First-principles data

Zn2RhBa in No. 160
functional: r²SCAN
resistivity ρ at 300 K: 43.1 micro-ohm cm

AgPdZr4 in No. 97
functional: r²SCAN+SOC
cell volume per atom: 20.7 Å3/atom

In2Ti6O in No. 225
functional: TPSSh
remark: doubtful
calculated energy band gap: 0.47 eV

Ag3Zr6TiHf2 in No. 65, +3% (001) biaxial strain, out-of-plane dimension fixed
functional: r²SCAN
average nearest-neighbor distance ⟨dNN⟩: 3.094 Å
min. Ti–1NN distance: 3.134 Å
maximum first-shell bond length around titanium: 3.227 Å